Simulation summary

[r2SCAN with spin–orbit coupling] Sc3Cu2CsTe6 (C2/m) (remark: The undoped crystal's own electrons and holes change the coefficient by 10 μV/K or more up to 10¹⁹ per cm³ at 300 K, up to 10¹⁹ at 600 K and up to 10²⁰ at 900 K, and the second set's often at heavier doping and lower temperature too. Those values hang on the gap, and on giving electrons and holes the same relaxation time. r2SCAN usually makes a gap too narrow. HSE06 gives these bands a gap of 0.47 eV): intrinsic electrical conductivity divided by the relaxation time at 300 K = 0.38 ×10¹⁸ per Ω m s, intrinsic electrical conductivity divided by the relaxation time at 600 K = 2.1 ×10¹⁸ per Ω m s, intrinsic electrical conductivity divided by the relaxation time at 900 K = 4.6 ×10¹⁸ per Ω m s